First-principles data

Formula	Space group	System	Theory	Remark	Result
orthorhombic Sr2Pt2Cd	No. 71	(100) slab, film thickness 6.8 Å	DFT-r2SCAN	-	density of states within about 0.2 eV of the Fermi level 0.335 states/eV per atom
orthorhombic HfTa2ZrNbC5	No. 44	(010) slab, film thickness 4.5 Å	DFT-PBEsol	doubtful	density of states within about 0.2 eV of the Fermi level 0.285 states/eV per atom
monoclinic Hf2VS3Te3	No. 8	-	DFT (LDA)	doubtful	density of states within about 0.2 eV of the Fermi level 0.690 states/eV per atom
VTaC2	-	(11-20) thin film, ~9 Å thick ({110} of the parent cubic lattice), outermost V replaced by W	DFT-PBE	-	density of states within about 0.2 eV of the Fermi level 0.449 states/eV per atom
tetragonal ScCu3	No. 139	(100) slab, film thickness 5.9 Å	DFT-PBE	-	density of states within about 0.2 eV of the Fermi level 0.590 states/eV per atom
tetragonal molybdenum monoarsenide	No. 109	(110) slab, film thickness 7.1 Å	DFT-PBE	-	density of states within about 0.2 eV of the Fermi level 0.957 states/eV per atom
RuCoGeSi	P21	(001) surface, 9.4 Å film	DFT-PBEsol	-	density of states within about 0.2 eV of the Fermi level 0.783 states/eV per atom; spin polarisation near the Fermi level -11.77 %; largest spin moment on one atom 0.868 μB
ullmannite nickel antimony sulfide	-	(001) slab, film thickness 11.7 Å	DFT-PBE	-	density of states within about 0.2 eV of the Fermi level 0.433 states/eV per atom
Cu3Au-type ScPt3	-	(111) slab, film thickness 4.6 Å	DFT-r2SCAN	-	density of states within about 0.2 eV of the Fermi level 1.114 states/eV per atom
FeB-type hafnium monosilicide	No. 62	(001) slab, film thickness 10.4 Å	revPBE	-	density of states within about 0.2 eV of the Fermi level 0.613 states/eV per atom
cubic silver	No. 225	-	rev-vdW-DF2	doubtful	density of states within about 0.2 eV of the Fermi level 0.262 states/eV per atom
NiAs-type CrTe	P63/mmc	(10-10) surface, 10.5 Å film	DFT (LDA)	-	density of states within about 0.2 eV of the Fermi level 0.615 states/eV per atom; spin polarisation near the Fermi level 36.29 %; largest spin moment on one atom 3.781 μB